First-principles data

Compound	Case	Method	Remark	rms deviation of per-atom initial-state Zn 1s shifts from their mean [eV]	Lowest Zn 1s core-electron binding energy (CEBE) shift from the site average in the initial-state picture [eV]	Highest Zn 1s binding energy shift from the atoms' average in the initial-state approximation [eV]
Ga-Zn-O in the amorphous phase (Ga:Zn at. ratio 1:2)	48 Zn atoms, quenched sample no. 5, free of defects	r²SCAN	not checked against measurements; a learned potential made the glass	0.34	-0.71	0.95